When AlPNCl5 (P-1) is calculated with r²SCAN+rVV10, the principal EFG component V_zz at the Al site is 1.32 ×10²¹ V/m², the η_Q(Al) is 0.54, the Al quadrupolar coupling constant C_Q (absolute value) is 4.67 MHz, the highest nuclear quadrupole resonance frequency of aluminum is 1.33 MHz, the principal EFG component V_zz at the P site is -7.14 ×10²¹ V/m² and the η_Q(P) is 0.26. We ran DFT (r2SCAN) on Ac2WN4 (C2/m) and found that its principal EFG component V_zz at the W site is -20.9 ×10²¹ V/m² and its η_Q(W) is 0.47. When La3CrWO6S3 (P63/m) is calculated with DFT (r2SCAN), the principal EFG component V_zz at the La site is -4.77 ×10²¹ V/m², the η_Q(La) is 0.81, the La quadrupolar coupling constant C_Q (absolute value) is 23.8 MHz, the highest nuclear quadrupole resonance frequency of lanthanum is 4.73 MHz, the principal EFG component V_zz at the Cr site is -0.91 ×10²¹ V/m² and the η_Q(Cr) is 0.00. When Rb2Zn(H2P2O7)2·2H2O (P-1) is calculated with DFT (r2SCAN), the principal EFG component V_zz at the Rb site is -3.33 ×10²¹ V/m², the η_Q(Rb) is 0.26, the Rb quadrupolar coupling constant C_Q (absolute value) is 10.8 MHz, the highest nuclear quadrupole resonance frequency of rubidium is 5.44 MHz, the principal EFG component V_zz at the Zn site is -0.62 ×10²¹ V/m² and the η_Q(Zn) is 0.93. We ran DFT (r2SCAN) on Ba2AgAu7 (P-4m2) and found that its principal EFG component V_zz at the Ba site is 1.95 ×10²¹ V/m², its η_Q(Ba) is 0.60, its Ba quadrupolar coupling constant C_Q (absolute value) is 11.2 MHz, its highest nuclear quadrupole resonance frequency of barium is 5.91 MHz, its principal EFG component V_zz at the Ag site is 6.17 ×10²¹ V/m² and its η_Q(Ag) is 0.00. We ran r²SCAN+U on Ce4MoO10 (R-3m) and found that its principal EFG component V_zz at the Mo site is -10.5 ×10²¹ V/m², its η_Q(Mo) is 0.00, its Mo quadrupolar coupling constant C_Q (absolute value) is 5.60 MHz and its highest nuclear quadrupole resonance frequency of molybdenum is 1.68 MHz. We ran r²SCAN+rVV10 on BaCa3Pd (I4mm) and found that its principal EFG component V_zz at the Ba site is -0.87 ×10²¹ V/m², its η_Q(Ba) is 0.00, its Ba quadrupolar coupling constant C_Q (absolute value) is 4.95 MHz, its highest nuclear quadrupole resonance frequency of barium is 2.48 MHz, its principal EFG component V_zz at the Pd site is 3.43 ×10²¹ V/m² and its η_Q(Pd) is 0.00. We ran DFT (r2SCAN) on YGaGe (P3m1) and found that its principal EFG component V_zz at the Y site is 3.43 ×10²¹ V/m², its η_Q(Y) is 0.00, its principal EFG component V_zz at the Ga site is -1.35 ×10²¹ V/m², its η_Q(Ga) is 0.00, its Ga quadrupolar coupling constant C_Q (absolute value) is 5.57 MHz and its highest nuclear quadrupole resonance frequency of gallium is 2.78 MHz. We ran r²SCAN+rVV10 on Tl2AgCaBr5 (Cmc21) and found that its principal EFG component V_zz at the Ag site is 10.2 ×10²¹ V/m², its η_Q(Ag) is 0.46, its principal EFG component V_zz at the Ca site is 0.74 ×10²¹ V/m², its η_Q(Ca) is 0.16, its Ca quadrupolar coupling constant C_Q (absolute value) is 0.728 MHz and its highest nuclear quadrupole resonance frequency of calcium is 0.156 MHz. When Zr4PtCu (Cmmm) is calculated with DFT (r2SCAN), the principal EFG component V_zz at the Cu site is -4.58 ×10²¹ V/m², the η_Q(Cu) is 0.05, the Cu quadrupolar coupling constant C_Q (absolute value) is 24.3 MHz and the highest nuclear quadrupole resonance frequency of copper is 12.2 MHz. When InHfS2 (P3m1) is calculated with r²SCAN+rVV10, the principal EFG component V_zz at the In site is 11.5 ×10²¹ V/m², the η_Q(In) is 0.00, the In quadrupolar coupling constant C_Q (absolute value) is 215 MHz, the highest nuclear quadrupole resonance frequency of indium is 35.9 MHz, the principal EFG component V_zz at the Hf site is -6.11 ×10²¹ V/m² and the η_Q(Hf) is 0.00. When Cs2Yb2BiP (P4mm) is calculated with r²SCAN+rVV10, the principal EFG component V_zz at the Bi site is 18.2 ×10²¹ V/m², the η_Q(Bi) is 0.00, the Bi quadrupolar coupling constant C_Q (absolute value) is 185 MHz, the highest nuclear quadrupole resonance frequency of bismuth is 30.9 MHz, the principal EFG component V_zz at the P site is 1.24 ×10²¹ V/m² and the η_Q(P) is 0.00.